Computed values

Ga$_2$NP (11$\bar{2}$0) in P3m1 (3.5 Å slab) was studied in PBEsol, where its calculated band gap equals 2.3 eV.

Co$_2$GaSn (110) in P4/mmm (8.6 Å slab) was studied in PBE, where its work function equals 4.5 eV.

Within PBEsol, B$_2$CS (11$\bar{2}$0) in R3m (8.7 Å slab) is found to have a surface energy of 1.2 J/m².

Within PET-MAD-S 1.6 (machine-learned potential), the neutral Sc vacancy (V$_{Sc}$) in ScZr$_2$C$_3$ in I4/mmm (pure-element reservoirs, 30-atom supercell) is found to have a defect formation energy of 8.5 eV.

ordered Mg$_{0.75}$Cd$_{0.25}$ in Pm$\bar{3}$m was studied in LDA, where its lattice constant a equals 4.338 Å, its density equals 3.770 g/cm³, its mean distance to the nearest neighbour equals 3.067 Å and its shortest distance between two atoms equals 3.067 Å.

The (10-10) surface of Si2CGe in P63mc (14.7 Å film) was studied in PBE+D3(BJ), where its work function equals 5.1 eV.

Within PBE, monoclinic cobalt monogermanide (100) in C2/m (17.1 Å slab) (remark: doubtful: it includes the strain energy of another functional's geometry) is found to have a surface energy of 1.6 J/m².

Within SevenNet-0 (machine-learned potential), the neutral F vacancy (V$_{F}$) (site 3 of 4) in Na$_4$CuPdF$_8$ in P$\bar{1}$ (pure-element reservoirs, 28-atom supercell) is found to have a defect formation energy of 2.5 eV.